CoCu (No. 221), at p = 10 GPa
functional: r2SCAN+rVV10
remark: doubtful: it includes the strain energy of another functional's geometry
ΔH relative to P-3m1: 267.4 meV/atom